Computed values

θ-CuGa2 (space group P4/mmm), (100) top surface, current in that plane and perpendicular to [010], single crystal with fully diffuse surfaces by r2SCAN + a Boltzmann size-effect model (remark: not checked against measurements; its bulk resistivity comes from a calculation that missed its lab check) → 295 K resistivity of a 5 nm-thick film 21.6 micro-ohm cm, 295 K resistivity of a 10 nm-thick film 15.8 micro-ohm cm, 295 K resistivity of a 20 nm-thick film 12.5 micro-ohm cm
AuCu3-type Pd<sub>3</sub>Sc, (001) surface orientation, in-plane transport direction orthogonal to [100], no grain boundaries, purely diffuse surface scattering by r2SCAN + a Boltzmann size-effect model (remark: not checked against measurements; its bulk resistivity comes from a calculation that missed its lab check) → 295 K resistivity of a 5 nm-thick film 19.4 micro-ohm cm, 295 K resistivity of a 10 nm-thick film 15.2 micro-ohm cm, 295 K resistivity of a 20 nm-thick film 13.0 micro-ohm cm
Pd<sub>2</sub>LuSi<sub>2</sub> (space group I4/mmm, #139), single-crystalline, (110) top surface, I ∥ [1-11], specularity parameter p = 0 at all surfaces by r2SCAN + a Boltzmann size-effect model (remark: not checked against measurements; its bulk resistivity comes from a calculation that missed its lab check) → 295 K resistivity of a 5 nm-thick film 19.9 micro-ohm cm, 295 K resistivity of a 10 nm-thick film 16.2 micro-ohm cm, 295 K resistivity of a 20 nm-thick film 14.3 micro-ohm cm
CaCu5-type YCu5 (space group P6/mmm), (10-11) top surface, current along [-12-10], single crystal with fully diffuse surfaces by r2SCAN + a Boltzmann size-effect model (remark: not checked against measurements; its bulk resistivity comes from a calculation that missed its lab check) → 295 K resistivity of a 5 nm-thick film 23.6 micro-ohm cm, 295 K resistivity of a 10 nm-thick film 18.1 micro-ohm cm, 295 K resistivity of a 20 nm-thick film 15.0 micro-ohm cm